We ran optB88-vdW//rev-vdW-DF2 on BHN(CH3)2* on Mo(111) (remark: the same calculation in rev-vdW-DF2 missed its lab check) and found that its formation energy ΔEf with respect to gaseous BH3, NH3, CH4 and H2 is -1.23 eV.